Simulation summary

Task: estimate the TM result for Al substituting for Si (site 2 of 2) in W2TiSi2C5 (P3m1) (1 in 8).
Answer: electronic DOS in a window of about ±0.4 eV centered on the Fermi energy 0.375 states/eV per atom

Task: estimate the PET-MAD-S 1.6 (machine-learned potential) result for IrMoTaTi (F4̄3m, #216).
Answer: bulk modulus K 206 GPa

Task: estimate the DFT-PBEsol result for the (101̄1) facet of Rh₄Ir (R3̄m, #166) (film 6.9 angstroms in thickness).
Answer: workfunction 4.99 eV

Task: estimate the hybrid DFT (HSE06) result for the (110) facet of GaZnFe₄ (C2/m, #12) (film 14.0 angstroms in thickness) (remark: doubtful: the result may have an error that comes from the set-up or the analysis).
Answer: maximum spin magnetic moment on a single atom 3.077 Bohr magnetons

Task: estimate the r2SCAN+SOC result for the (001) facet of Al₂Pd₅ (C2/c, #15) (film 7.1 angstroms in thickness) (remark: doubtful: it includes the strain energy of another functional's geometry).
Answer: surface energy γ 1.67 J/m^2

Task: estimate the DFT (r2SCAN) result for vacancy-ordered double perovskite rubidium hexabromotitanate(IV).
Answer: polycrystalline P-wave velocity 2.439 km s⁻¹, transverse elastic wave velocity in the polycrystal 1.356 km s⁻¹ and Debye temperature (elastic) 140.7 K

Q: What does MACE-MPA-0+D3(BJ) (machine-learned potential) give for a neutral Zn antisite on the Cd site (site 1 of 2) in ZnCd₄Te₅ (I4̄m2, #119) (30-atom supercell, referenced to the pure elements)?
A: The ΔEf is -0.02 eV.

Task: estimate the DFT (r2SCAN) result for the (112̄0) facet of Zn₂Cd₂Se₃Te (R3m, #160) (film 8.4 angstroms in thickness).
Answer: VBM depth below vacuum 5.79 eV

Task: estimate the hybrid DFT (HSE06) result for the (101) surface of PrZnSbO (P4/nmm) (3.7 Å film) (remark: doubtful).
Answer: EA 2.28 eV

Q: What does rev-vdW-DF2 give for 1T-TiSe2 (P-3m1)?
A: The electronic DOS in a window of about ±0.4 eV centered on the Fermi energy is 0.363 states/eV per atom.

Task: estimate the DFT-PBEsol result for the (112̄0) facet of Ga₂CuNi₃Zr₂ (P3m1, #156) (film 6.1 angstroms in thickness).
Answer: workfunction 4.50 eV

Q: What does hybrid DFT (HSE06) give for the (010) surface of Zr2Ta3Si4 (P21/c) (13.6 Å film)?
A: The workfunction is 3.61 eV.

Q: What does DFT-PBEsol give for ZnAgPtSc (F4̄3m, #216)?
A: The bulk modulus K is 135 GPa.

Task: estimate the r2SCAN+SOC result for the (110) facet of PtRh (I4₁/amd, #141) (film 6.8 angstroms in thickness).
Answer: calculated Eg 0.00 eV

Task: estimate the vdW-DF3-opt1 result for the (110) surface of Ti8Nb (I4/mmm) (12.3 Å film) (remark: doubtful: it includes the strain energy of another functional's geometry).
Answer: surface energy γ 1.88 J/m^2

Q: What does B3PW91 give for a substitutional Rh impurity in germanium (P3̄m1, #164) (substitution level 1/36) (remark: doubtful: the k-mesh, or the interpolation on it, may be too coarse)?
A: The total spin moment per cell is 1 Bohr magnetons and the maximum spin magnetic moment on a single atom is 0.034 Bohr magnetons.

Task: estimate the DFT-PBEsol result for LiCd2GaSe4 (I-42m).
Answer: electron band mass 0.13 m₀

Task: estimate the MVS result for the (112̄0) facet of InAgTi (P6₃/mmc, #194) (film 9.3 angstroms in thickness).
Answer: electronic DOS in a window of about ±0.2 eV centered on the Fermi energy 0.953 states/eV per atom

Task: estimate the HSE12s result for the (010) surface of RaAg2SnS4 (I222) (10.8 Å film).
Answer: calculated Eg 2.38 eV

Task: estimate the hybrid DFT (HSE06) result for Ga₃PdSc₄ (Pmm2, #25).
Answer: electronic DOS in a window of about ±0.4 eV centered on the Fermi energy 0.528 states/eV per atom

Task: estimate the SCAN+rVV10 result for a Se substitutional on O (3-fold site) in Bi₂RuNaO₆ (R3, #146) (substitution level 1/18) (remark: doubtful: it includes the strain energy of another functional's geometry).
Answer: energy of substitution 3.02 eV

Task: estimate the DFT (LDA) result for Ga₉In₂Zn₁₀Cu₃La₆ (P2, #3) (dopants on nearby sites) (remark: doubtful: it includes the strain energy of another functional's geometry).
Answer: pair binding energy (negative = bound) 0.097 eV

Task: estimate the AM05 result for A15 AuTa₃ (Pm3̄n, #223).
Answer: electronic DOS in a window of about ±0.4 eV centered on the Fermi energy 1.123 states/eV per atom

Q: What does PBEsol+DMFT give for the (101) surface of CsRh2As2 (I4/mmm) (11.5 Å film)?
A: The calculated Eg is 0.00 eV.

Task: estimate the PBEsol+D3(BJ)-ATM result for U₂N₂Te (I4/mmm, #139).
Answer: electronic DOS in a window of about ±0.2 eV centered on the Fermi energy 1.455 states/eV per atom, spin polarization near the Fermi level 95.38 % and maximum spin magnetic moment on a single atom 1.432 Bohr magnetons

Q: What does DFT-PBEsol give for the (110) facet of SnTi₂Ca₂O₈ (C2/m, #12) (film 10.5 angstroms in thickness)?
A: The VBM depth below vacuum is 6.19 eV.

Q: What does DFT (r2SCAN) give for a Cd substitutional on Pd (next to 2 Ga, 2 Ge and 7 Pd) in GaPd₈Ge₂ (Immm, #71) (4.17% Cd doping)?
A: The electronic DOS in a window of about ±0.4 eV centered on the Fermi energy is 0.303 states/eV per atom.

Q: What does PET-OMAD-S (machine-learned potential) give for Al₄PN₃ (Pm3̄m, #221)?
A: The bulk modulus K is 186 GPa.

Task: estimate the HSEsol result for the (100) surface of GdF3 (Pnma) (9.8 Å film).
Answer: EA 1.37 eV

Q: What does MS1 give for a (100) film of ScHfSn (about 8 Å thick ({110} on the underlying tetragonal axes), with Lu for the outermost Sc)?
A: The workfunction is 3.77 eV.

Task: estimate the HSE12 result for the (010) facet of LuH₂O₂Cl (P2₁/m, #11) (film 5.2 angstroms in thickness).
Answer: VBM depth below vacuum 8.63 eV

Task: estimate the hybrid DFT (HSE06) result for a neutral vacant S site in Sn₂CuSeS₃ (R3̄m, #166) (28-atom supercell, referenced to the pure elements) (remark: doubtful: it includes the strain energy of another functional's geometry).
Answer: ΔEf 0.73 eV